Cd2 S3 Sn2 Te1 [Pmmm], under an applied pressure of 3 GPa / GGA-PBE / calculated electronic band gap 0.00 eV
Au1 Cu3 O1 S1 [R3m] / HSE / calculated electronic band gap 2.47 eV